Computed values

r2SCAN+SOC predicts that the (110) surface of GaAgPtMg (F-43m, #216) (film thickness 6.7 Å) (remark: doubtful: it includes the strain energy of another functional's geometry) has a surface energy of 0.93 J/m².
r2SCAN gives the (001) surface of Bi2SO6 (C2/c, #15) (film thickness 7.8 Å) a surface energy of 0.43 J/m².